Calculated properties

Q: What does a dielectric-dependent hybrid with spin–orbit coupling give for LaAl0.5Lu0.5O3/KTa0.5Sb0.5O3 on GdScO3(001)?
A: The VBM of LaAl₀.₅Lu₀.₅O₃ relative to KTa₀.₅Sb₀.₅O₃ is 0.628 eV, the theoretical band gap of LaAl₀.₅Lu₀.₅O₃ is 6.550 eV and the theoretical band gap of KTa₀.₅Sb₀.₅O₃ is 5.156 eV.

Task: estimate the HSE06 with spin–orbit coupling result for the Al₀.₃₇₅Ga₀.₆₂₅P₀.₅Sb₀.₅/Zn₀.₃₇₅Mg₀.₆₂₅S₀.₄₃₇₅Se₀.₅₆₂₅ heterojunction on GaAs(110).
Answer: VBM of Al₀.₃₇₅Ga₀.₆₂₅P₀.₅Sb₀.₅ relative to Zn₀.₃₇₅Mg₀.₆₂₅S₀.₄₃₇₅Se₀.₅₆₂₅ 1.998 eV, theoretical band gap of Al₀.₃₇₅Ga₀.₆₂₅P₀.₅Sb₀.₅ 1.083 eV and theoretical band gap of Zn₀.₃₇₅Mg₀.₆₂₅S₀.₄₃₇₅Se₀.₅₆₂₅ 3.284 eV

Q: What does a dielectric-dependent hybrid with spin–orbit coupling give for the BiLu0.25Al0.75O3/KSb0.25Ta0.75O3 heterojunction on KSb0.25Ta0.75O3(001)?
A: The VBM of BiLu0.25Al0.75O3 relative to KSb0.25Ta0.75O3 is 0.636 eV, the theoretical band gap of BiLu0.25Al0.75O3 is 3.080 eV and the theoretical band gap of KSb0.25Ta0.75O3 is 4.124 eV.

Q: What does HSE06 with spin–orbit coupling give for In0.3125Al0.6875N/In0.25Ga0.75N on In0.375Ga0.625N(0001) (remark: this method failed a lab check: barrier for holes)?
A: The VBM of In₀.₃₁₂₅Al₀.₆₈₇₅N relative to In₀.₂₅Ga₀.₇₅N is -0.228 eV.

Task: estimate the a dielectric-dependent hybrid with spin–orbit coupling result for the β-Ga0.5Al1.5O3/β-AlGaO3 heterojunction on β-Ga0.5Al1.5O3(2̄01) (remark: this method failed a lab check: barrier for holes).
Answer: VBM of β-Ga0.5Al1.5O3 relative to β-AlGaO3 -0.170 eV

Task: estimate the a dielectric-dependent hybrid with spin–orbit coupling result for the PbSnO₃/BaSn₀.₅Zr₀.₅O₃ heterojunction on BaSnO₃(001).
Answer: VBM of PbSnO3 relative to BaSn0.5Zr0.5O3 0.792 eV, theoretical band gap of PbSnO₃ 2.989 eV and theoretical band gap of BaSn0.5Zr0.5O3 6.586 eV

Q: What does HSE06 with spin–orbit coupling give for the Ga₀.₈₇₅In₀.₁₂₅N/Ga₀.₆₂₅Al₀.₃₇₅N heterojunction on GaN(0001) (remark: this method failed a lab check: barrier for holes)?
A: The VBM of Ga0.875In0.125N relative to Ga0.625Al0.375N is 0.374 eV.

Q: What does a dielectric-dependent hybrid with spin–orbit coupling give for the AgSb₀.₂₅Nb₀.₇₅O₃/LaSc₀.₂₅Al₀.₇₅O₃ heterojunction on SrTiO₃(001)?
A: The VBM of AgSb0.25Nb0.75O3 relative to LaSc0.25Al0.75O3 is 0.507 eV, the theoretical band gap of AgSb0.25Nb0.75O3 is 2.557 eV and the theoretical band gap of LaSc0.25Al0.75O3 is 6.115 eV.

Q: What does HSE06 with spin–orbit coupling give for the Zn₀.₉₃₇₅Cd₀.₀₆₂₅O/Zn₀.₆₂₅Mg₀.₃₇₅O heterojunction on GaN(101̄0) (remark: this method failed a lab check: barrier for holes)?
A: The VBM of Zn0.9375Cd0.0625O relative to Zn0.625Mg0.375O is 0.405 eV.

Q: What does a dielectric-dependent hybrid with spin–orbit coupling give for the LaScO3/PbTi0.5Zr0.5O3 heterojunction on PbTi0.5Zr0.5O3(001)?
A: The VBM of LaScO3 relative to PbTi0.5Zr0.5O3 is -0.988 eV, the theoretical band gap of LaScO₃ is 6.184 eV and the theoretical band gap of PbTi0.5Zr0.5O3 is 3.160 eV.

Task: estimate the HSE06 with spin–orbit coupling result for the Ge/AlAs₀.₄₃₇₅P₀.₄₃₇₅Sb₀.₁₂₅ heterojunction on Ge(110).
Answer: VBM of Ge relative to AlAs₀.₄₃₇₅P₀.₄₃₇₅Sb₀.₁₂₅ 1.142 eV, theoretical band gap of Ge 0.716 eV and theoretical band gap of AlAs₀.₄₃₇₅P₀.₄₃₇₅Sb₀.₁₂₅ 1.731 eV

Task: estimate the a dielectric-dependent hybrid with spin–orbit coupling result for Ba0.5Sr0.5HfO3/PbSnO3 on NdScO3(001).
Answer: VBM of Ba₀.₅Sr₀.₅HfO₃ relative to PbSnO₃ -0.992 eV, theoretical band gap of Ba₀.₅Sr₀.₅HfO₃ 6.031 eV and theoretical band gap of PbSnO₃ 3.064 eV

Task: estimate the HSE06 with spin–orbit coupling result for the Ga₀.₁₈₇₅Al₀.₈₁₂₅N/Ga₀.₃₁₂₅Al₀.₆₈₇₅N heterojunction on AlN(0001) (remark: this method failed a lab check: barrier for holes).
Answer: VBM of Ga0.1875Al0.8125N relative to Ga0.3125Al0.6875N -0.181 eV

Task: estimate the a dielectric-dependent hybrid with spin–orbit coupling result for the β-Ga₂O₃/β-In₀.₂₅Al₀.₇₅GaO₃ heterojunction on β-AlGaO₃(001) (remark: this method failed a lab check: barrier for holes).
Answer: VBM of β-Ga2O3 relative to β-In0.25Al0.75GaO3 -0.028 eV

Q: What does HSE06 with spin–orbit coupling give for the AlN/Ga0.5Al0.5N heterojunction on Ga0.5Al0.5N(101̄0) (remark: this method failed a lab check: barrier for holes)?
A: The VBM of AlN relative to Ga0.5Al0.5N is -0.479 eV.

Task: estimate the a dielectric-dependent hybrid with spin–orbit coupling result for PbTiO3/AgSbO3 on AgSbO3(001).
Answer: VBM of PbTiO₃ relative to AgSbO₃ 0.576 eV, theoretical band gap of PbTiO₃ 2.404 eV and theoretical band gap of AgSbO₃ 1.001 eV

Task: estimate the HSE06 with spin–orbit coupling result for the Ga₀.₂₅Al₀.₇₅N/Ga₀.₃₇₅Al₀.₆₂₅N heterojunction on AlN(101̄0) (remark: this method failed a lab check: barrier for holes).
Answer: VBM of Ga0.25Al0.75N relative to Ga0.375Al0.625N -0.128 eV

Task: estimate the a dielectric-dependent hybrid with spin–orbit coupling result for the KNb0.75Ta0.25O3/LaSc0.5Ga0.5O3 heterojunction on KNb0.75Ta0.25O3(001).
Answer: VBM of KNb0.75Ta0.25O3 relative to LaSc0.5Ga0.5O3 0.094 eV, theoretical band gap of KNb0.75Ta0.25O3 3.019 eV and theoretical band gap of LaSc0.5Ga0.5O3 6.514 eV

Q: What does HSE06 with spin–orbit coupling give for the MgSe₀.₈₇₅S₀.₁₂₅/InP heterojunction on Ge₀.₈₇₅Sn₀.₁₂₅(110)?
A: The VBM of MgSe0.875S0.125 relative to InP is -1.513 eV, the theoretical band gap of MgSe0.875S0.125 is 3.571 eV and the theoretical band gap of InP is 1.430 eV.

Q: What does HSE06 with spin–orbit coupling give for the Ga₀.₅Al₀.₅N/Ga₀.₇₅Al₀.₂₅N heterojunction on GaN(0001) (remark: this method failed a lab check: barrier for holes)?
A: The VBM of Ga0.5Al0.5N relative to Ga0.75Al0.25N is -0.099 eV.

Q: What does HSE06 with spin–orbit coupling give for the GaAs/Cd₀.₂₅Zn₀.₇₅Se heterojunction on GaAs(110)?
A: The VBM of GaAs relative to Cd0.25Zn0.75Se is 0.822 eV, the theoretical band gap of GaAs is 1.304 eV and the theoretical band gap of Cd0.25Zn0.75Se is 1.978 eV.

Task: estimate the a dielectric-dependent hybrid with spin–orbit coupling result for the KSb₀.₅Nb₀.₅O₃/KTaO₃ heterojunction on K₀.₅Ag₀.₅TaO₃(001).
Answer: VBM of KSb0.5Nb0.5O3 relative to KTaO3 -0.227 eV, theoretical band gap of KSb0.5Nb0.5O3 4.659 eV and theoretical band gap of KTaO₃ 3.808 eV